r2SCAN meta-GGA predicts that a ZrIr2 contact on zinc oxide (0001) has an interfacial energy σ of -1.96 J m-2. a dielectric-dependent hybrid + SOC predicts that the potassium niobate–K0.5Na0.5TaO3 heterointerface (substrate: BaHf0.25Ti0.75O3(001)) (remark: this method failed a lab check: barrier for electrons) has a conduction band offset E_c(K0.5Na0.5TaO3) − E_c(KNbO3) of 0.752 eV. r²SCAN+rVV10 predicts that a Pnma Ir2Si(100)/Cmcm scandium digermanide (010) junction has a work of separation of 4.63 J m-2, a shortest distance across the interface of 2.49 Å and a Φ(Ir2Si) − Φ(ScGe2) of 2.10 eV. r²SCAN+rVV10 with HSE06 band edges gives Pnma SrCaGe(001) on R-3c AlF3(0001) a valence band offset E_v(SrCaGe) − E_v(AlF3) of 8.25 eV and a conduction band offset E_c(SrCaGe) − E_c(AlF3) of -1.64 eV. r²SCAN+rVV10 with HSE06 band edges predicts that Fd-3m germanium(110) with a F-43m cadmium sulfide (110) overlayer (remark: this method missed its lab check) has a conduction band offset E_c(CdS) − E_c(Ge) of -0.46 eV. Experiment gives the interface of Ge with CdS a conduction band offset of 0 eV (in size, amorphous Ge on cleaved CdS, photoemission). r²SCAN with HSE06 band edges gives a vanadium digermanide contact on c-BN(001) (remark: this method failed its lab check) an n-type Schottky barrier height of 3.10 eV and a p-type Schottky barrier height of 2.68 eV. r²SCAN+rVV10 gives I-42d CuGaSe2(110) on F-43m ZnSe(110) a work of separation of 1.07 J m-2, a minimum film–substrate interatomic distance of 2.39 Å and an interfacial dipole shift of 0.15 eV. r²SCAN+rVV10 with HSE06 band edges predicts that Fm-3m Co2FeAl(100) on P4/nmm NdSF(001) (remark: this method failed a lab check: a barrier's change between two metals on one substrate; 4f levels left out) has an n-type Schottky barrier height of -0.06 eV and a p-type Schottky barrier height of 2.11 eV. r2SCAN meta-GGA gives NiP on Si(111) an interfacial energy σ of 1.02 J m-2. r2SCAN meta-GGA predicts that a ScIn3 contact on diamond(111) has an interfacial energy σ of 2.44 J m-2. r2SCAN meta-GGA gives largely disordered Sr3Ti on amorphous HfO2 (remark: a learned potential made the glass) a workfunction of the detached gate metal of 2.741 eV and an unrelaxed W_sep of 3.518 J m-2. r²SCAN+rVV10 gives an I4/mmm titanium trialuminide (112)/Cmcm indium phosphate (011) junction a shortest distance across the interface of 1.84 Å and an interface dipole potential step ΔV of -1.94 eV. r²SCAN with HSE06 band edges gives InSi3 deposited on a-Al2O3 (remark: a learned potential made the glass; doubtful) a p-type Schottky barrier height of 4.243 eV. r²SCAN+rVV10 predicts that a P-3m1 CaMg2Sb2(10-11)/Fm-3m magnesium oxide (100) junction has a work of separation of 0.49 J m-2, a shortest distance across the interface of 2.02 Å and an interface dipole potential step ΔV of 0.44 eV. r2SCAN meta-GGA predicts that HfOs on α-Ga2O3(0001) has an interfacial energy σ of 0.25 J m-2. r²SCAN+rVV10 with HSE06 band edges predicts that I4/mmm CaO2(001) on P21/m PbTi3O7(001) has a valence band offset E_v(CaO2) − E_v(PbTi3O7) of -0.30 eV and a conduction band offset E_c(CaO2) − E_c(PbTi3O7) of 1.52 eV. r²SCAN+rVV10 predicts that a P63/mmc chromium aluminum carbide (0001)/Pm-3m BaMoO3(111) junction has a work of separation of 3.37 J m-2, a shortest distance across the interface of 2.48 Å and a Φ(Cr2AlC) − Φ(BaMoO3) of 0.70 eV. r2SCAN meta-GGA predicts that a scandium antimonide contact on O-terminated diamond(100) has an interfacial energy σ of -3.38 J m-2. r²SCAN+rVV10 predicts that a P21/c hafnium oxide (11-1)/I4/mmm tungsten disilicide (001) junction (remark: an idealized interface; this method failed its lab check) has an inverse interface capacitance 1/C_i (ions frozen) of -1.0 m²/F and an added EOT (electronic response only) of -0.3 Å. r²SCAN+rVV10 predicts that a Fm-3m ceria(111)/P-3m1 titanium disulfide (0001) junction has a work of separation of 0.49 J m-2, a shortest distance across the interface of 1.61 Å and an interface dipole potential step ΔV of -1.66 eV. r²SCAN+rVV10 predicts that the zirconium ditelluride/ML zirconium diselenide contact has an unrelaxed work of adhesion of 0.247 J m-2, an equilibrium interlayer distance d_eq of 3.486 Å, a WF of the contact of 5.011 eV and a sheet-induced vacuum level shift of 0.213 eV. r²SCAN+rVV10 with HSE06 band edges gives Pm-3m YbIn(100) on P4/nmm SmSF(001) (remark: this method failed a lab check: a barrier's change between two metals on one substrate; 4f levels left out) an n-type Schottky barrier height of -0.47 eV and a p-type Schottky barrier height of 2.51 eV. r2SCAN meta-GGA predicts that hydrogen interstitial at the MoSi2(110)/Si(111) interface (0.49 × 10¹⁴ atoms per square centimeter) (remark: an idealized interface; this method failed its lab check) has an n-SBH shift relative to the undoped interface of -0.05 eV. r²SCAN+rVV10 gives Pb(111) on LaGaO3(120) (orthorhombic perovskite structure) (remark: this method failed a lab check: a work of adhesion's change between two substrates) a work of separation of 0.53 J m-2, an adhesion energy W_ad (capped at twice the metal's surface energy) of 0.53 J m-2 and a wetting angle of 82 deg.